Within r2SCAN-D4//ωB97X-D3(BJ), an intermediate of the gas-phase silylation Ir(acac)(cod) + SiH2Cl2 → Ir(SiHCl2)(cod) + Hacac (singlet, whose only reacting bonds are the old Ir-O and the new Ir-Si; Hacac: acetylacetone (enol), acac: acetylacetonate, cod: 1,5-cyclooctadiene) (remark: not checked against measurements) is found to have a relative enthalpy ΔH at 298 K (isolated reactants taken as zero) of -77.5 kJ mol⁻¹.
the prereaction complex for gas-phase formation of CoH(C₂H₅)I(PF₃)₃ from CoH(PF₃)₃ and CH₃CH₂I by oxidative addition (OA) (singlet spin state) was studied in PW6B95-D3(BJ)//ωB97X-D3(BJ) (remark: not checked against measurements), where its relative enthalpy ΔH at 298 K (isolated reactants taken as zero) equals -101.6 kJ mol⁻¹.
Within PBE0-D3(BJ)//ωB97X-D3(BJ), the product-side complex in the gas-phase protolytic ligand exchange NiClI + HI → NiI₂ + HCl (triplet state) (remark: not checked against measurements) is found to have a relative enthalpy ΔH at 298 K (isolated reactants taken as zero) of -56.3 kJ mol⁻¹.
Within PW6B95-D3(BJ)//ωB97X-D3(BJ), the reactant complex of the gas-phase abstraction Rh(EtCp)(CO)2 + O → Rh(cyclo[C(CH2CH2)CHCHCHCH])(CO)2 + OH (triplet state) (remark: not checked against measurements) is found to have a relative enthalpy ΔH at 298 K (isolated reactants taken as zero) of -64.8 kJ mol⁻¹.